CHGNet 0.3.0 (machine-learned potential) run on Ge (P43212), +1.2% uniaxial strain along [110] (remark: doubtful: it relaxed to a cell whose proportions differ from the given one's by over 8%) finished: total energy per atom referenced to zero strain = 0.107 meV per atom, uniaxial stress (+ tensile, − compressive) = 0.143 GPa
LDA run on As2CuNiSr (#119), +1.5% uniaxial strain along [100] (remark: doubtful: it includes the strain energy of another functional's geometry) finished: total energy per atom referenced to zero strain = 4.555 meV per atom
PET-MAD-S 1.6 (machine-learned potential) run on AsBeK4P (#160), +2.25% shear strain between [1-100] and [0001] finished: total energy per atom referenced to zero strain = 0.251 meV per atom, tangential stress = 0.108 GPa
PBEsol run on GeHf2O8Ti (#3), -1.5% uniaxial strain along [001] finished: total energy per atom referenced to zero strain = 1.024 meV per atom, uniaxial stress (+ tensile, − compressive) = -1.627 GPa
PBE+D3 run on ilmenite BiNaO3, +5.4% shear strain between [11-20] and [1-100] finished: total energy per atom referenced to zero strain = 4.904 meV per atom, tangential stress = 1.946 GPa
PET-OMat-S (machine-learned potential) run on Ba2O6PbZr (#225), -3% biaxial strain in the (001) plane finished: total energy per atom referenced to zero strain = 25.01 meV per atom, avg. in-plane stress (+ = tension) = -9.088 GPa
PBEsol run on O3PbSi (#221), +2.25% shear strain between [001] and [110] finished: total energy per atom referenced to zero strain = 3.202 meV per atom, tangential stress = 4.605 GPa
MACE-MPA-0 (machine-learned potential) run on GeIn2O7Si (#8), +1.5% biaxial strain in the (100) plane, other dimensions held finished: total energy per atom referenced to zero strain = 5.122 meV per atom, avg. in-plane stress (+ = tension) = 4.113 GPa
PBE+D3(BJ) run on BiSb3Se4Te2 (#6), +3% biaxial strain in the (001) plane, other dimensions held finished: total energy per atom referenced to zero strain = 15.03 meV per atom, avg. in-plane stress (+ = tension) = 2.732 GPa
PBEsol run on AgCuS (#63), -2.4% uniaxial strain along [100] finished: total energy per atom referenced to zero strain = 2.166 meV per atom, uniaxial stress (+ tensile, − compressive) = -1.568 GPa
SevenNet-l3i5 (machine-learned potential) run on Al6As3PSb2 (#156), -0.8% biaxial strain in the (10-10) plane finished: total energy per atom referenced to zero strain = 1.078 meV per atom, avg. in-plane stress (+ = tension) = -0.862 GPa
PBE+D3(BJ) run on I2LuNbP2 (#6), +3% biaxial strain in the (100) plane finished: total energy per atom referenced to zero strain = 13.29 meV per atom, avg. in-plane stress (+ = tension) = 2.651 GPa
PBEsol run on Al3P2As (P3m1), -1.2% biaxial strain in the (0001) plane finished: total energy per atom referenced to zero strain = 3.531 meV per atom, avg. in-plane stress (+ = tension) = -2.199 GPa
Buckingham (force field) run on O2Ti (#180), +2% biaxial strain in the (10-10) plane finished: total energy per atom referenced to zero strain = 3.184 meV per atom, avg. in-plane stress (+ = tension) = 1.228 GPa
rigid-ion Morse (force field) run on AlO3Sc (#161), +3% biaxial strain in the (0001) plane, other dimensions held finished: total energy per atom referenced to zero strain = 29.66 meV per atom, avg. in-plane stress (+ = tension) = 14.59 GPa
PET-OMat-S (machine-learned potential) run on B6N5P (#146), -3.6% biaxial strain in the (0001) plane finished: total energy per atom referenced to zero strain = 52.12 meV per atom, avg. in-plane stress (+ = tension) = -36.18 GPa
MACE-MPA-0 (machine-learned potential) run on Ga4Ti5 (#193), +3% uniaxial strain along [0001] finished: total energy per atom referenced to zero strain = 8.085 meV per atom, uniaxial stress (+ tensile, − compressive) = 5.282 GPa
rigid-ion Morse (force field) run on GeO8TiZr2 (#8), -2.4% biaxial strain in the (010) plane (remark: doubtful: it relaxed to a cell whose proportions differ from the given one's by over 8%) finished: total energy per atom referenced to zero strain = 22.57 meV per atom, avg. in-plane stress (+ = tension) = -12.44 GPa
rev-vdW-DF2 run on RhRu (#10), +1.5% biaxial strain in the (010) plane (remark: doubtful: it includes the strain energy of another functional's geometry) finished: total energy per atom referenced to zero strain = 19.07 meV per atom
PET-MAD-S 1.6 (machine-learned potential) run on ClIn5S5 (#11), +1.5% biaxial strain in the (001) plane finished: total energy per atom referenced to zero strain = 2.094 meV per atom, avg. in-plane stress (+ = tension) = 0.900 GPa
rev-vdW-DF2 run on Se3TeW2 (#156), +1% biaxial strain in the (0001) plane finished: total energy per atom referenced to zero strain = 2.635 meV per atom, avg. in-plane stress (+ = tension) = 1.974 GPa
PBE run on Al2As2GaInSb2 (#6), +1.2% biaxial strain in the (001) plane finished: total energy per atom referenced to zero strain = 2.549 meV per atom, avg. in-plane stress (+ = tension) = 1.207 GPa
EAM (force field) run on Mo2W (#69), +0.75% biaxial strain in the (001) plane finished: total energy per atom referenced to zero strain = 2.639 meV per atom, avg. in-plane stress (+ = tension) = 3.525 GPa
MACE-MPA-0 (machine-learned potential) run on Al2CuNi (#123), +3.6% biaxial strain in the (001) plane finished: total energy per atom referenced to zero strain = 9.013 meV per atom, avg. in-plane stress (+ = tension) = 3.350 GPa